Computed values

Formula	Space group	Theory	States at Fermi level with spin-orbit coupling [per eV per atom]
BaAu₂In₂	Pnma, No. 62	r2SCAN	0.56
Zr₂Sn₃	C2/m, No. 12	r2SCAN	0.38
Pd₃Au₂In₂	C2/m, No. 12	r2SCAN	0.37
Cr₆AlSn	R-3, No. 148	r2SCAN	0.53
Sc₄Cu₂AuZn	R-3m, No. 166	r2SCAN	0.68
TlCuIO₆	P312, No. 149	r2SCAN	0.17
La₂Pt₄InSb₃	P-4m2, No. 115	r2SCAN	0.37
Cs3PaU2Te6	C2/m	r2SCAN+rVV10	0.35
Hf₃Zr₃CrBi₂	P-62m, No. 189	r2SCAN	0.58
Ca2ZnSn	P21/m	r2SCAN	0.06
Zr4PtGa	I422	r2SCAN	0.84
BaZnInSn₂	I-4m2, No. 119	r2SCAN	0.24